{"compound": "OH-terminated α-cristobalite SiO2(101), 4.9 single SiOH/nm²", "system": "reaction O-Ti(C5H5)(NMe2)2* + O3 → O-Ti(NMe2)2(C5H5O3)* (oxidant's insertion; following O-H* + TiCp(NMe2)3 → O-Ti(C5H5)(NMe2)2* + HNMe2; the grafted Ti is bonded to one O of the surface), surface supercell of 1.63 nm²", "method": "RPBE//r²SCAN+rVV10", "remark": "not checked against measurements; a higher saddle may lie on the way; an electron probably moves on adsorption; one determinant describes ozone poorly; the surface has already gained unpaired spins", "activation barrier (from the adsorbed state) [eV]": 0.92}